formula, symmetry, theory, magnetic moment [μB/atom]
TaCoRuZn, F-43m, r2SCAN, 0.00